DFT results

InN3Sc2 in Immm, no. 71 (under biaxial strain of -2.4% in the (001) plane) was studied in DFT-HSE06, where its calculated band gap equals 2.1 eV.

AsGaInP in Pmm2, no. 25 was studied in DFT-r2SCAN, where its calculated band gap equals 0.7 eV.